DFT results

Crystal	Space group	Case	Functional	Remark	Result	experimental value
Ni4GeSi3	R3, #146	under biaxial strain of -1% in the (0001) plane	DFT (PBE)	-	atomic volume 11.9 Å³/atom	-
MgZn2Te3	P63mc	-	DFT (PBEsol)	-	conduction-band effective mass 0.10 m₀	-
Mg3Se2Te	P3m1, #156	under biaxial strain of +0.75% in the (0001) plane	WC	-	E_strained − E_unstrained 0.672 meV per atom; average in-plane stress (σxx + σyy)/2 (tensile > 0) 0.483 GPa	-
manganese thallium sulfide (Mn2TlS2)	I4/mmm, #139	-	DFT (LDA)	-	E_form -0.55 eV per atom	-
orthorhombic ZnGeN2	Pna21	+1.2% biaxial strain in the (010) plane	HSE06@PBE	-	computed smallest direct gap 2.858 eV	unstrained ZnGeN2 (orthorhombic, Pna21): band gap = 3.3 eV (direct)
SiTeH2	P4/mmm, #123	-	DFT (PBEsol)	-	E_form 0.22 eV per atom	-
Zn2AsI	R-3m, #166	-	DFT (PBEsol)	-	E_form -0.17 eV per atom	-
body-centered cubic gold	-	-	DFT (PBEsol)	-	DOS near EF (about ±0.2 eV) 0.274 states/eV per atom; mean Fermi speed 14.40 10⁵ m/s	-
GaInAsBi	R3m, #160	-	PET-MAD-S 1.6 (machine-learned potential)	without LO-TO splitting	highest phonon wavenumber at q = 0 (without LO–TO splitting) 234 cm⁻¹	-
lead lanthanum scandium oxide (PbLaScO4)	I4mm, #107	-	hybrid DFT (HSE06)	-	computed smallest direct gap 2.988 eV	-
Hf3CrC2N2	P4mm, #99	under biaxial strain of -1% in the (001) plane	DFT (PBE)	-	DOS near EF (about ±0.2 eV) 0.226 states/eV per atom; spin polarization around the Fermi energy 14.97 %; maximum spin magnetic moment on a single atom 2.628 μ_B; average in-plane stress (σxx + σyy)/2 (tensile > 0) -5.732 GPa	-
NbP (niobium phosphide)	P-6m2, #187	under biaxial strain of +1.5% in the (0001) plane	PET-MAD-S 1.6 (machine-learned potential)	-	atomic volume 16.3 Å³/atom	-